Simulation summary

compound, system, theory, remark, "ΔEB(O 1s, initial state) with respect to the pristine-film O average [eV]", "O 1s binding energy shift without final-state effects, relative to the same atom in the absence of the defect [eV]"
amorphous InGaZnO4 of low density (5.53 g/cm³), "O atom (bonded to 2 Ga and 1 Zn; 3.36 Å from the defect) at interstitial H (charge -1; as H on metal; nearest metals Ga at 1.7 Å, Ga at 2.0 Å, Zn at 2.9 Å, Ga at 2.9 Å and Ga at 3.4 Å)", r²SCAN, "not checked against measurements; a learned potential made the glass; usually not the lowest form at this charge; includes a lasting rearrangement of the glass; without the cell's charged background, about 0.2 eV higher per unit of positive charge; with the core hole its sign may differ", 0.34, -0.07
amorphous In-Ga-Zn oxide (In:Ga:Zn = 5:1:6), "O atom (bonded to 1 In, 1 Ga and 1 Zn; 3.61 Å from the defect) at interstitial H (charge -1; as a hydroxyl; nearest metals Zn at 2.1 Å, In at 2.4 Å, Zn at 2.5 Å, Zn at 2.6 Å and Zn at 2.9 Å)", r²SCAN, "not checked against measurements; a learned potential made the glass; the structure isn't a minimum in HSE06; it may ionize in a larger cell; metals trap two of the electrons, and in HSE06 such forms are almost never as stable as charge +1; includes a lasting rearrangement of the glass; without the cell's charged background, about 0.2 eV higher per unit of positive charge; with the core hole its sign may differ", -0.12, 0.08
amorphous oxide with a metal composition of In:Ga:Zn = 2:2:1, "O atom (bonded to 2 Ga and 1 Zn; 3.71 Å from the defect) at interstitial H (charge +1; as a hydroxyl; nearest metals Zn at 2.4 Å, In at 2.4 Å, Zn at 2.6 Å, Ga at 2.7 Å and Zn at 2.9 Å)", r²SCAN, "not checked against measurements; a learned potential made the glass; without the cell's charged background, about 0.2 eV higher per unit of positive charge; with the core hole its sign may differ", 0.03, -0.14
amorphous oxide with a metal composition of In:Ga:Zn = 3:2:1, "O atom (bonded to 2 In, 1 Ga and 1 Zn; 2.84 Å from the defect) at an O vacancy (charge +2; the missing O was bonded to 2 In and 1 Zn; nearest metals In at 2.3 Å, In at 2.6 Å, Zn at 2.8 Å, Ga at 2.9 Å and Ga at 3.4 Å)", r²SCAN, "not checked against measurements; a learned potential made the glass; without the cell's charged background, about 0.2 eV higher per unit of positive charge; with the core hole its sign may differ", 1.12, 0.15
amorphous oxide with a metal composition of In:Ga:Zn = 3:1:1, "O atom (bonded to 2 In and 1 Ga; 3.70 Å from the defect) at interstitial H (charge -1; as a hydroxyl; nearest metals In at 2.7 Å, In at 2.7 Å, In at 2.9 Å, In at 3.0 Å and Ga at 3.0 Å)", r²SCAN, "not checked against measurements; a learned potential made the glass; metals trap two of the electrons, and in HSE06 such forms are almost never as stable as charge +1; without the cell's charged background, about 0.2 eV higher per unit of positive charge; with the core hole its sign may differ", 0.31, 0.08
amorphous In-Ga-Zn oxide (In:Ga:Zn = 4:2:3), "O atom (bonded to 1 Ga and 2 Zn; 2.71 Å from the defect) at an O vacancy holding one H (charge -1; as H on metal; the missing O was bonded to 2 In and 1 Zn; nearest metals In at 1.7 Å, In at 2.1 Å, Zn at 2.1 Å, In at 3.4 Å and In at 3.5 Å)", r²SCAN, "not checked against measurements; a learned potential made the glass; metals trap two of the electrons, and in HSE06 such forms are almost never as stable as charge +1; without the cell's charged background, about 0.2 eV higher per unit of positive charge; with the core hole its sign may differ", -0.42, -0.01
amorphous oxide with a metal composition of In:Ga:Zn = 1:1:4, "O atom (bonded to 3 In and 1 Zn; 2.92 Å from the defect) at an O vacancy (charge 0; the missing O was bonded to 4 Zn; nearest metals Zn at 1.5 Å, Zn at 1.8 Å, Zn at 1.9 Å, Zn at 3.2 Å and Zn at 3.3 Å)", r²SCAN, not checked against measurements; a learned potential made the glass; with the core hole its sign may differ, 0.17, 0.11
amorphous oxide with a metal composition of In:Ga:Zn = 1:1:2, "O atom (bonded to 2 In and 2 Zn; 2.81 Å from the defect) at interstitial H (charge -1; as H on metal; nearest metals Zn at 1.7 Å, In at 2.0 Å, Zn at 2.5 Å, Ga at 3.1 Å and Zn at 3.1 Å)", r²SCAN, "not checked against measurements; a learned potential made the glass; usually not the lowest form at this charge; without the cell's charged background, about 0.2 eV higher per unit of positive charge; with the core hole its sign may differ", 0.08, -0.11
amorphous In-Zn oxide (In:Zn = 1:2), "O atom (bonded to 1 In and 3 Zn; 2.55 Å from the defect) at an O vacancy holding two H (charge +2; as one H on metal and a hydroxyl; the missing O was bonded to 2 In and 2 Zn; nearest metals Zn at 1.9 Å, In at 2.0 Å, In at 2.3 Å, Zn at 3.0 Å and Zn at 3.5 Å)", r²SCAN, "not checked against measurements; a learned potential made the glass; without the cell's charged background, about 0.2 eV higher per unit of positive charge; with the core hole its sign may differ", 0.09, 0.27
non-crystalline Ga2O3, "O atom (bonded to 3 Ga; 3.24 Å from the defect) at interstitial H (charge -1; as H on metal; nearest metals Ga at 1.6 Å, Ga at 2.3 Å, Ga at 2.6 Å, Ga at 2.7 Å and Ga at 3.1 Å)", r²SCAN, "not checked against measurements; a learned potential made the glass; usually not the lowest form at this charge; includes a lasting rearrangement of the glass; without the cell's charged background, about 0.2 eV higher per unit of positive charge; with the core hole its sign may differ", 0.67, 0.35
amorphous In-Ga-Zn oxide (In:Ga:Zn = 2:1:1), "O atom (bonded to 2 In and 1 Ga; 2.81 Å from the defect) at an O vacancy holding two H (charge +2; as one H on metal and a hydroxyl; the missing O was bonded to 3 In and 1 Zn; nearest metals Zn at 1.8 Å, In at 2.1 Å, In at 2.4 Å, In at 2.4 Å and Ga at 3.8 Å)", r²SCAN, "not checked against measurements; a learned potential made the glass; without the cell's charged background, about 0.2 eV higher per unit of positive charge; with the core hole its sign may differ", 0.42, 0.60
amorphous oxide with a metal composition of In:Ga:Zn = 5:1:3, "O atom (bonded to 2 In, 1 Ga and 1 Zn; 3.92 Å from the defect) at interstitial H (charge -1; as a hydroxyl; nearest metals Zn at 2.4 Å, In at 2.6 Å, Zn at 2.6 Å, In at 2.7 Å and Zn at 2.9 Å)", r²SCAN, "not checked against measurements; a learned potential made the glass; it may ionize in a larger cell; metals trap two of the electrons, and in HSE06 such forms are almost never as stable as charge +1; includes a lasting rearrangement of the glass; without the cell's charged background, about 0.2 eV higher per unit of positive charge; with the core hole its sign may differ", 0.55, -0.24
"indium zinc oxide (amorphous, 1 In per 1 Zn)", "O atom (bonded to 1 In and 3 Zn; 2.95 Å from the defect) at interstitial H (charge -1; as a hydroxyl; nearest metals Zn at 2.4 Å, Zn at 2.4 Å, Zn at 2.5 Å, In at 2.7 Å and In at 3.0 Å)", r²SCAN, "not checked against measurements; a learned potential made the glass; it may ionize in a larger cell; metals trap two of the electrons, and in HSE06 such forms are almost never as stable as charge +1; without the cell's charged background, about 0.2 eV higher per unit of positive charge; with the core hole its sign may differ", -0.32, 0.10
"gallium zinc oxide (amorphous, 1 Ga per 1 Zn)", "O atom (bonded to 2 Ga and 1 Zn; 3.12 Å from the defect) at interstitial H (charge -1; as a hydroxyl; nearest metals Zn at 2.3 Å, Ga at 2.3 Å, Ga at 2.5 Å, Ga at 3.2 Å and Zn at 3.3 Å)", r²SCAN, "not checked against measurements; a learned potential made the glass; it may ionize in a larger cell; metals trap two of the electrons, and in HSE06 such forms are almost never as stable as charge +1; includes a lasting rearrangement of the glass; without the cell's charged background, about 0.2 eV higher per unit of positive charge; with the core hole its sign may differ", -0.15, -0.10
amorphous In-Zn oxide (In:Zn = 5:1), "O atom (neighbours In at 2.09 Å (which has 6 O), In at 2.11 Å (6 O), In at 2.19 Å (5 O); 3.45 Å from the defect) at an O vacancy (charge 0; the missing O was bonded to 4 In; nearest metals In at 2.1 Å, In at 2.2 Å, In at 2.6 Å, In at 2.7 Å and Zn at 3.3 Å)", r²SCAN, not checked against measurements; a learned potential made the glass; the structure isn't a minimum in HSE06; with the core hole its sign may differ, -0.71, -0.68
amorphous oxide with a metal composition of In:Ga:Zn = 1:2:1, "O atom (bonded to 1 In, 1 Ga and 1 Zn; 3.81 Å from the defect) at an O vacancy holding two H (charge 0; as two H on metals; the missing O was bonded to 1 In, 2 Ga and 1 Zn; nearest metals Ga at 1.8 Å, Ga at 2.1 Å, In at 2.1 Å, Zn at 2.6 Å and Zn at 3.6 Å)", r²SCAN, not checked against measurements; a learned potential made the glass; with the core hole its sign may differ, -0.31, 0.14
"indium zinc oxide (amorphous, 1 In per 3 Zn)", "O atom (of a hydroxyl; neighbours Zn at 2.09 Å (which has 4 O), In at 2.24 Å (6 O), In at 2.26 Å (6 O); H at 0.976 Å; 0.98 Å from the defect) at interstitial H (charge -1; as a hydroxyl; nearest metals Zn at 2.2 Å, Zn at 2.3 Å, In at 2.5 Å, In at 2.6 Å and In at 2.6 Å)", r²SCAN, "not checked against measurements; a learned potential made the glass; it may ionize in a larger cell; metals trap two of the electrons, and in HSE06 such forms are almost never as stable as charge +1; includes a lasting rearrangement of the glass; without the cell's charged background, about 0.2 eV higher per unit of positive charge; with the core hole its sign may differ", 0.22, 0.72
"indium zinc oxide (amorphous, 1 In per 5 Zn)", "O atom (bonded to 2 In and 2 Zn; 2.62 Å from the defect) at interstitial H (charge -1; as a hydroxyl; nearest metals Zn at 2.4 Å, Zn at 2.5 Å, Zn at 2.5 Å, Zn at 2.5 Å and Zn at 2.6 Å)", r²SCAN, "not checked against measurements; a learned potential made the glass; it may ionize in a larger cell; metals trap two of the electrons, and in HSE06 such forms are almost never as stable as charge +1; without the cell's charged background, about 0.2 eV higher per unit of positive charge; with the core hole its sign may differ", -0.47, -0.35
amorphous In-Ga-Zn oxide (In:Ga:Zn = 2:1:2), "O atom (bonded to 2 In and 2 Zn; 2.90 Å from the defect) at an O vacancy (charge +2; the missing O was bonded to 2 In and 1 Zn; nearest metals In at 2.3 Å, In at 2.4 Å, Zn at 2.8 Å, In at 2.8 Å and In at 3.1 Å)", r²SCAN, "not checked against measurements; a learned potential made the glass; without the cell's charged background, about 0.2 eV higher per unit of positive charge; with the core hole its sign may differ", 0.41, 0.65
"gallium zinc oxide (amorphous, 1 Ga per 5 Zn)", "O atom (bonded to 4 Zn; 3.80 Å from the defect) at interstitial H (charge +1; as a hydroxyl; nearest metals Ga at 2.3 Å, Zn at 2.6 Å, Ga at 2.7 Å, Zn at 2.9 Å and Zn at 3.1 Å)", r²SCAN, "not checked against measurements; a learned potential made the glass; without the cell's charged background, about 0.2 eV higher per unit of positive charge; with the core hole its sign may differ", 0.13, 0.67
amorphous In2O3, "O atom (bonded to 4 In; 3.28 Å from the defect) at interstitial H (charge -1; as a hydroxyl; nearest metals In at 2.5 Å, In at 2.5 Å, In at 2.6 Å, In at 2.8 Å and In at 2.8 Å)", r²SCAN, "not checked against measurements; a learned potential made the glass; it may ionize in a larger cell; metals trap two of the electrons, and in HSE06 such forms are almost never as stable as charge +1; includes a lasting rearrangement of the glass; without the cell's charged background, about 0.2 eV higher per unit of positive charge; with the core hole its sign may differ", 0.02, 0.01
amorphous oxide with a metal composition of In:Ga:Zn = 3:1:2, "O atom (bonded to 1 In and 3 Zn; to 1 In and 4 Zn without the defect; 2.86 Å from the defect) at an O vacancy (charge 0; the missing O was bonded to 2 In, 1 Ga and 1 Zn; nearest metals In at 1.5 Å, In at 1.7 Å, Ga at 2.3 Å, Zn at 2.9 Å and Ga at 3.4 Å)", r²SCAN, not checked against measurements; a learned potential made the glass; includes a lasting rearrangement of the glass; with the core hole its sign may differ, -0.18, -0.11
"gallium zinc oxide (amorphous, 5 Ga per 1 Zn)", "O atom (bonded to 3 Ga; to 4 Ga without the defect; 2.48 Å from the defect) at interstitial H (charge -1; as a hydroxyl; nearest metals Ga at 2.5 Å, Ga at 2.6 Å, Ga at 2.6 Å, Ga at 2.7 Å and Ga at 2.8 Å)", r²SCAN, "not checked against measurements; a learned potential made the glass; metals trap two of the electrons, and in HSE06 such forms are almost never as stable as charge +1; without the cell's charged background, about 0.2 eV higher per unit of positive charge; with the core hole its sign may differ", 0.04, 0.00